alpha-GaN, P-for-N substitution, charge +1, spin 1/2, about C1 symmetry, nucleus: Ga with 3 N at 1.91 to 1.93 Å and 1 P at 2.25 Å, 2.25 Å from the atom with the most spin by DD-PBE0 on HSE06 geometries (remark: the isotropic part lacks core polarization) => ⁶⁹Ga isotropic hyperfine coupling -69.3 MHz, anisotropic part (A∥ − a$_{iso}$)/2 of the ⁶⁹Ga hyperfine interaction 11.5 MHz